When ZnLi4N2 (R-3m) is calculated with HSEsol, the calculated direct band gap is 3.066 eV.
We ran HSE06 on the (010) Sn2BaCs2S4 surface (C2/m) (slab thickness = 4.1 Å) and found that its calculated direct band gap is 1.968 eV.
When the (100) surface of Be3ZnO4 (I-42m) (8.0 Å film) is calculated with HSE06, the calculated direct band gap is 2.004 eV.
We ran evGW0@r2SCAN on the (001) Li2O surface (P42/mnm) (slab thickness = 9.2 Å) (remark: doubtful) and found that its calculated direct band gap is 6.103 eV.